First-principles data

| Formula | System | Method | Result |
|---|---|---|---|
| gaseous SnH2Me⁻ | singlet, anion of: dihydrido(methyl)tin | ωB97X-D3(BJ) | center-to-ligand Sn-H separation 1.798 angstrom; distance between Sn and C 2.236 angstrom; C–Sn–H valence angle 95 deg; H–Sn–H angle 93 deg |
| gaseous SnH2Me2⁺ | doublet, cation of: dihydridodimethyltin | ωB97X-D3(BJ) | center-to-ligand Sn-H separation 1.687 angstrom; distance from the Sn centre to the nearest ligand C atom 2.101 angstrom; longest Sn(center)–C(ligand) distance 2.526 angstrom; C–Sn–C angle 98 deg; smallest C–Sn–H bond angle 95 deg; largest ∠C–Sn–H 120 deg |
| gaseous SnH3(OSiMe3) | name: trihydrido(trimethylsiloxo)tin | ωB97X-D3(BJ) | center-to-ligand Sn-H separation 1.705 angstrom; distance between Sn and O 1.954 angstrom; smallest H–Sn–H bond angle 112 deg; ∠(H–Sn–H)_max 113 deg; smallest H–Sn–O bond angle 105 deg; largest ∠H–Sn–O 108 deg |
| gaseous SnH2(NMe2)2 | - | PBE0-D3(BJ) | distance from the central Sn to the ligand H atom 1.718 angstrom; distance from the central Sn to the ligand N atom 2.020 angstrom; IAO net atomic charge on the central tin atom 1.07 e; Bader partial charge on the Sn centre 1.79 e |
| gaseous SnHF2⁻ | singlet, anion of: difluorohydridotin | ωB97X-D3(BJ) | distance between Sn and H 1.812 angstrom; center-to-ligand Sn-F separation 2.018 angstrom; F–Sn–F angle 96 deg; F–Sn–H valence angle 93 deg |
| gaseous SnHI3⁻ | doublet, anion of: hydridotriiodotin | ωB97X-D3(BJ) | distance between Sn and H 1.732 angstrom; center-to-ligand Sn-I separation 2.816 angstrom; H–Sn–I valence angle 97 deg; smallest I–Sn–I bond angle 118 deg; ∠(I–Sn–I)_max 119 deg |
| gaseous SnH2(py)⁺ | doublet, cation of: dihydrido(pyridine)tin | ωB97X-D3(BJ) | center-to-ligand Sn-H separation 1.707 angstrom; distance between Sn and N 2.177 angstrom; H–Sn–H angle 118 deg; H–Sn–N valence angle 99 deg |
| gaseous SnH2Br2 | - | PBE0-D3(BJ) | distance from the central Sn to the ligand H atom 1.699 angstrom; distance from the central Sn to the ligand Br atom 2.466 angstrom; IAO net atomic charge on the central tin atom 0.88 e; Bader partial charge on the Sn centre 1.60 e |
| gaseous SnH3I⁺ | doublet, cation of: trihydridoiodotin | ωB97X-D3(BJ) | center-to-ligand Sn-H separation 1.679 angstrom; distance between Sn and I 2.832 angstrom; smallest H–Sn–H bond angle 118 deg; ∠(H–Sn–H)_max 119 deg; smallest H–Sn–I bond angle 95 deg; largest ∠H–Sn–I 100 deg |
| gaseous SnH2I⁻ | singlet, anion of: dihydridoiodotin | ωB97X-D3(BJ) | center-to-ligand Sn-H separation 1.782 angstrom; distance between Sn and I 2.844 angstrom; H–Sn–H angle 92 deg; H–Sn–I valence angle 93 deg |
| gaseous SnH(NH2)2⁻ | singlet, anion of: diamidohydridotin | ωB97X-D3(BJ) | center-to-ligand Sn-H separation 1.797 angstrom; center-to-ligand Sn-N separation 2.144 angstrom; H–Sn–N valence angle 92 deg; N–Sn–N angle 101 deg |
| gaseous SnH2Me2 | - | PBE0-D3(BJ) | distance from the central Sn to the ligand H atom 1.716 angstrom; distance from the central Sn to the ligand C atom 2.144 angstrom; IAO net atomic charge on the central tin atom 0.87 e; Bader partial charge on the Sn centre 1.49 e |